Ni thermal ALD on Ni(111) with NiCl2 as the precursor and CH3CH2OH as the co-reactant (doses: 10 Pa for 2 s then 100 Pa for 10 s, with 5 s purges) was studied in a mean-field microkinetic model on r²SCAN+rVV10//rev-vdW-DF2 (worse than guessing on published processes) (remark: this model missed its lab check; growth may be false or begin too cold, as the functionals may put it too far downhill; no growth of Ni), where its net number of Ni atoms deposited per unit area per cycle at 400 °C equals 0.012 atoms/nm².